Calculated properties

Crystal & Space group & Case & Method & Remark & Result \\
\hline
missing oxygen atom in amorphous In-Ga oxide with an In-to-Ga atomic ratio of 1:2 & - & 180-atom sample no. 1 & HISS + transition-state theory with r2SCAN prefactors & a learned potential made the glass; not checked against measurements; a lower path may be missing & log₁₀(D / cm² s⁻¹) in charge state +2 at 100 °C -21.6; log₁₀(D / cm² s⁻¹) in charge state +2 at 200 °C -17.0; log₁₀(D / cm² s⁻¹) in charge state +2 at 300 °C -13.9; log₁₀(D / cm² s⁻¹) in charge state +2 at 400 °C -11.8 \\
gaseous MoH(OSiH2OSiH3)Cp2 & - & - & ωB97X-D3(BJ) & - & dipole moment μ 4.93 D \\
the gas-phase reaction SiCl3OC(CH3)(CHC(CH3)(O)) → CH3CCC(CH3)O + SiCl3OH & - & - & CCSD(T)//PBE0-D3(BJ) & the same calculation in ωB97M-V missed its lab check on main-group barriers & activation enthalpy at 298 K (one step) 308.1 kJ mol⁻¹ \\
surface-fluorinated (111)-oriented bixbyite In2O3 (fluorine areal density 10.1 nm⁻²) & - & surface In atom (bonded to 3 F and 3 O; 1.8 Å below the surface's top heavy atom) & r2SCAN ΔSCF on r2SCAN+rVV10 geometries & its lab check passed, but had no case like this; one of several forms of this termination & In 3d5/2 BE shift from the substrate signal 0.08 eV; initial-state component of the In 3d5/2 binding energy shift with respect to the substrate line -0.35 eV; In 3d5/2 core-level shift from the substrate line (final-state part only) 0.43 eV \\
a layer of atomic O on the Al/Co-terminated CoAl(110) surface & - & 10.3 O atoms/nm² & BEEF-vdW on rescaled rev-vdW-DF2 geometries & the same calculation in rev-vdW-DF2 missed its lab check on pure metals; magnetic, but relaxed without spin & mean adsorption energy per O atom (O taken from gaseous H2O minus H2, negative if exothermic) -0.85 eV \\
the gas-phase dissociative ionization e⁻ + WHCl → WCl⁺ + H + 2 e⁻ & - & - & ωB97M-V//ωB97X-D3(BJ) & not checked against measurements & 0 K thermochemical limit for the reaction 10.94 eV \\
a-InGaZnO4 (low density, 5.24 g/cc) & - & O atom (bonded to 2 In and 2 Zn; 3.97 Å from the defect) at an O vacancy (charge 0; the missing O was bonded to 1 Ga and 2 Zn; nearest metals Ga at 1.6 Å, Zn at 1.7 Å, Zn at 2.1 Å, Zn at 2.9 Å and Ga at 3.0 Å) & LAK on r2SCAN geometries & such values missed their lab check; a learned potential made the glass; includes a lasting rearrangement of the glass & ¹⁷O quadrupolar coupling constant C_Q -1.09 MHz \\
reaction Ru(C2H5)Cp(CO)2* → Ru(C2H4)Cp(CO)2* + H* on Ru(10-15) & - & - & rev-vdW-DF2 & this method missed its lab check & activation energy from the adsorbed reactant 1.20 eV; transition-state level on the energy profile, with the gas-phase reactant as zero -2.29 eV \\
AlN & - & substitutional C on the N site (CN), charge +1, spin 1, about C1 symmetry, nucleus: N with 4 Al at 1.87 to 1.91 Å, 3.09 Å from the atom with the most spin, mean of 3 alike & HSE06 hybrid DFT & - & integrated p spin density inside the atomic PAW sphere 0.048 electrons \\
fluorine at a Σ5 coincidence-site-lattice symmetric tilt boundary in fcc Cu, (310) plane and [001] tilt axis & - & substituting for Cu, 2.47 solute atoms per nm² & LAK + Landauer transport & the same calculation in r2SCAN missed its lab check on pure metals' clean boundaries & excess specific resistance relative to the clean boundary 0.24 fΩ m²; resistance-area product 0.398 fΩ m²; mean electron reflectance 31.2 %; Landauer conductance per unit area 0.7848 ×10¹⁵ S/m² \\
alpha-quartz O2Si & - & F–H complex (F_O–H_i), charge +1, spin 1/2, about C1 symmetry, nucleus: O with 2 Si at 1.61 to 1.62 Å, 2.32 Å from the atom with the most spin & r2SCAN on HSE06 geometries & this charge is never the stable one & ¹⁷O CQ -5.09 MHz; net spin within the atom's Voronoi cell 0.025 electrons \\
reaction Hf(Cp)* → Hf(cyclo[CCHCHCHCH])* + H* on Si-terminated HfSi(210) (axes b < c < a) & - & - & r2SCAN+rVV10//rev-vdW-DF2 & this method puts whole depositions too far uphill & reaction energy with each species adsorbed separately 0.35 eV \\
monoclinic HfO2 & P21/c & V on Hf's site, charge +1 & r2SCAN meta-GGA & - & on-site spring constant k_min of vanadium in the most compliant direction 19.5 eV/Å²; V self-force constant in the principal direction of intermediate stiffness 24.2 eV/Å²; largest eigenvalue of the on-site force-constant matrix of V 29.8 eV/Å² \\
the reaction Al(CH3)2Cl* + TaCl5* → Al(CH3)2Cl2* + TaCl4* on Al-terminated Al3Ta(110) & - & - & r2SCAN+rVV10//rev-vdW-DF2 & this method puts whole depositions too far uphill; the program warned about an electronic state & reaction energy with each species adsorbed separately -0.54 eV \\
amorphous InGaZnO_x (In/Ga/Zn molar ratio 2/1/1) & - & O atom (neighbours In at 2.08 Å (which has 6 O), In at 2.15 Å (4 O), In at 2.15 Å (5 O), In at 2.57 Å (5 O); 3.49 Å from the defect) at an O vacancy (charge 0; the missing O was bonded to 4 In; nearest metals In at 1.9 Å, In at 2.2 Å, In at 2.6 Å, In at 2.7 Å and Zn at 3.2 Å) & r2SCAN with a full core hole & such values missed their lab check; a learned potential made the glass & defect-induced shift of the same atom's O K-edge onset 0.03 eV; O K-edge XANES centroid shift (same atom, with defect minus without) 0.08 eV \\
a-InGaO (In:Ga = 3:1) & - & O atom (bonded to 2 In and 1 Ga at 1.88 to 2.24 Å), defect-free, quenched sample 3 & LAK on r2SCAN geometries & such values missed their lab check; a learned potential made the glass & ¹⁷O quadrupolar coupling constant C_Q 3.02 MHz \\
ordered Hf0.5Zr0.5O2 & #7 & substitutional Y on the Hf site (YHf), net spin 1 μB at charge 0 and 0 μB at charge -1 & HISS & the same atoms are lower as another defect & configuration-coordinate difference ΔQ between the q = 0 and q = -1 equilibrium geometries 3.38 amu^½ Å; maximum displacement of any atom between the q = 0 and q = -1 geometries 0.16 Å \\
CH4S(aq) ⇌ H⁺(aq) + CH3S⁻(aq) & - & ligand, in any protonation state: methanethiolate & ωB97M-V/SMD//B3LYP-D4 with 12 explicit outer waters plus a DLPNO-CCSD(T) correction found without them & the method's mean absolute error on like measurements is 1.0 log units; a structure keeps a stray imaginary mode & negative base-10 logarithm of the acid dissociation constant at 25 °C 10.2 \\
gaseous As(vinyl)2⁺ & - & singlet, cation of: divinylarsenic & ωB97X-D3(BJ) & - & zero-point vibrational energy 2.337 eV \\
SiTi & #62 & unsupported Ø 0.42 nm nanowire with [100] axial orientation, made, 6 atoms per repeat, as Ti3Si3 & RPBE on rescaled r2SCAN geometries & this method missed its lab check on elements' work functions; partly reconstructed from the ideal cut; counted from a Fermi level inside its gap & workfunction ϕ 4.06 eV \\
Si(100)-(2×1), with one F on each dimer atom & - & etch step (*Si)2(*SiF)SiF + HF(g) → (*Si)(*SiF)SiF2 + *SiH (HF breaking the Si-Si back bond), 1.18 nm² cell & r2SCAN+rVV10 & - & ZPE correction to Ea (from the adsorbed state) -0.09 eV; zero-point correction to the apparent activation barrier, measured from the separated reactants -0.04 eV; zero-point energy change upon adsorption prior to reaction 0.06 eV; zero-point contribution to the reaction energy, referenced to the separated reactants and taken to the product 0.02 eV \\
interstitial N at the metastable form of the coincidence interface of Al3Sc(111) with N-terminated wurtzite AlN(000-1) & - & one solute atom per 1.16 nm², matched at 4:13 surface cells, rotated by 13.9°, AlN strained by 3.2% and 3.2% & RPBE & the same calculation in r2SCAN missed its lab check; an idealized interface, with no sites tried inside the AlN; the clean interface may be only metastable; the fracture surfaces are metastable; the conductor would break within itself first & effect of solute on work of separation, per solute atom, Rice-Wang (positive = cohesion-enhancing, negative = embrittling), Al3Sc-side fracture surface carrying the solute 0.20 eV \\
surface reaction OH_ad → H_ad + O_ad on the Al termination of γ-TiAl(110) & - & - & harmonic transition-state theory on r2SCAN+rVV10//rev-vdW-DF2 & the same calculation in rev-vdW-DF2 missed its lab check on barriers; the slab's lower magnetic state isn't used & lg(k_fwd/s⁻¹) at 200 °C 8.4; lg(k_fwd/s⁻¹) at 300 °C 9.2; lg(k_fwd/s⁻¹) at 400 °C 9.7; log10 of the reverse reaction rate per site in s⁻¹ at unit coverages and 300 °C -3.6 \\
surface reaction MoO(HCl)NCl3(ads) → MoONCl3(ads) + HCl(ads) on Mo/N-terminated β-Mo2N(001) & - & - & harmonic transition-state theory on optB88-vdW//rev-vdW-DF2 & the same calculation in rev-vdW-DF2 missed its lab check on barriers; only an estimate, as no saddle converged & lg(k_fwd/s⁻¹) at 200 °C 10.2; lg(k_fwd/s⁻¹) at 300 °C 10.7; lg(k_fwd/s⁻¹) at 400 °C 11.0 \\